Computed values

Sr6NiRu2O12 (space group C2/m) by r2SCAN+U => mean phonon frequency ⟨ω⟩ for Sr atoms 136 cm-1, mean phonon frequency ⟨ω⟩ for Ni atoms 238 cm-1, mean phonon frequency ⟨ω⟩ for Ru atoms 275 cm-1, mean phonon frequency ⟨ω⟩ for O atoms 385 cm-1
AlNaO₈W₂ (space group C2/c, no. 15) by DFT (r2SCAN) => mean phonon frequency ⟨ω⟩ for Na atoms 160 cm-1, mean phonon frequency ⟨ω⟩ for Al atoms 408 cm-1, mean phonon frequency ⟨ω⟩ for W atoms 204 cm-1, mean phonon frequency ⟨ω⟩ for O atoms 478 cm-1
MgSe₄SnZn (space group I4̄, no. 82) by r2SCAN+rVV10 => mean phonon frequency ⟨ω⟩ for Mg atoms 245 cm-1, mean phonon frequency ⟨ω⟩ for Zn atoms 142 cm-1, mean phonon frequency ⟨ω⟩ for Sn atoms 146 cm-1, mean phonon frequency ⟨ω⟩ for Se atoms 142 cm-1
Bi₂O₁₂S₃ (space group C2/c, no. 15) by DFT (r2SCAN) => mean phonon frequency ⟨ω⟩ for Bi atoms 89 cm-1, mean phonon frequency ⟨ω⟩ for S atoms 671 cm-1, mean phonon frequency ⟨ω⟩ for O atoms 493 cm-1